According to PBEsol's bands and phonons, by Fröhlich's formula, BiTeI (P3m1, #156) has a Fröhlich coupling α of the more strongly coupled carrier of 3.3.